| crystal | space group | case | functional | remark | result |
|---|---|---|---|---|---|
| hexafluorobutadiene adsorbed on amorphous Si3N4 with 4.3 NH2 and 4.3 NH per nm² | - | coverage 0.86 per nm², intact | ωB97M-V//r2SCAN+rVV10 | not checked against measurements; one small patch, and a learned potential made the glass; the surface is metastable, as it has a lower form; at best metastable, as a reacted form is lower in r2SCAN+rVV10 | adsorption energy, defined as E(adsorbate/surface) − E(surface) − E(free adsorbate) -0.59 eV |
| alpha-quartz SiO2 | P3221 | Cu on Si's site, charge +1, spin 2, about C2 symmetry, nucleus: Si with 4 O at 1.59 to 1.69 Å, 3.36 Å from the atom with the most spin, mean of 2 alike | DFT-HSE06 | a lower, rearranged state exists; the isotropic part lacks core polarization | ²⁹Si A-tensor principal component of least magnitude 7.74 MHz; intermediate-magnitude principal value of the ²⁹Si hyperfine tensor 8.68 MHz; ²⁹Si A-tensor eigenvalue of greatest magnitude 8.98 MHz |
| pair of neutral Ca and Ta atoms in vacuum | - | lowest electronic state found, the interaction energy over the bare nuclei's repulsion | scalar-relativistic r2SCAN | not checked against measurements | Coulomb screening factor for atoms 0.7 Å apart 0.0204; Coulomb screening factor for atoms 0.8 Å apart 0.0139; Coulomb screening factor for atoms 0.9 Å apart 0.00954 |
| initially bare TiN(100), after replacing 8.4 N per nm² by O | - | removal of one surface atom as NO(g), 0.71 nm² cell | rev-vdW-DF2//r2SCAN+rVV10 | not checked against measurements; an upper bound | E_removal (easiest site found, any ligands from the surface) 9.46 eV |